We ran ωB97M-V/SMD//B3LYP-D4 with no outer waters on [Ta(H3SiO4)2(OH)3(H2O)] in water (distorted octahedral, singlet, ligand bound by 2 O, protonated at O ×6; ligand, in any protonation state: silicate) and found that its IAO-derived charge on the tantalum atom is 2.01 e, its mean q_IAO per H3SiO4 ligand is -0.49 e, its mean IAO charge of the hydroxo ligands is -0.39 e, its net IAO charge on the coordinated water molecule is 0.14 e and its net atomic charge of the most positive H from IAO population analysis is 0.435 e.
We ran ωB97M-V/SMD//B3LYP-D4 with no outer waters on [TaOF3(OH)2]²⁻ in aqueous solution (octahedral, singlet) and found that its IAO-derived charge on the tantalum atom is 1.96 e, its average F ligand charge (IAO) is -0.66 e, its O(oxo) IAO charge is -0.92 e, its mean IAO charge of the hydroxo ligands is -0.53 e and its net atomic charge of the most positive H from IAO population analysis is 0.386 e.
When [Ta(C10H12N2O8)(OH)(H2O)] in water (square antiprismatic, singlet, ligand bound by 2 amine N and 4 carboxyl O; ligand, in any protonation state: ethylenediaminetetraacetate) is calculated with ωB97M-V/SMD//B3LYP-D4 with no outer waters, the IAO-derived charge on the tantalum atom is 1.95 e, the intrinsic atomic orbital charge on the ethylenediaminetetraacetate ligand is -1.78 e, the net IAO charge on the coordinated water molecule is 0.20 e, the IAO charge on the hydroxide ligand is -0.38 e and the net atomic charge of the most positive H from IAO population analysis is 0.441 e.
We ran ωB97M-V/SMD//B3LYP-D4 with no outer waters on aqueous [TaF5(OH)]⁻ (octahedral, singlet) and found that its IAO-derived charge on the tantalum atom is 2.17 e, its average F ligand charge (IAO) is -0.57 e, its IAO charge on the hydroxide ligand is -0.33 e and its net atomic charge of the most positive H from IAO population analysis is 0.435 e.
We ran ωB97M-V/SMD//B3LYP-D4 with no outer waters on [TaO(OH)5]²⁻ in aqueous solution (octahedral, singlet) and found that its IAO-derived charge on the tantalum atom is 1.86 e, its O(oxo) IAO charge is -0.94 e, its mean IAO charge of the hydroxo ligands is -0.59 e and its net atomic charge of the most positive H from IAO population analysis is 0.380 e.